With HISS, we obtain for a Hg(Hf) center in monoclinic HfO2 (net spin 1 μB at charge -3 and 0 μB at charge -4, in a metastable form at charge -3) (remark: one charge is never the lowest (negative U); it has rearranged away from the named sites; the host also self-traps holes; such values missed their lab check) an emission width at 0 K (hole capture at charge -4) of 0.47 eV.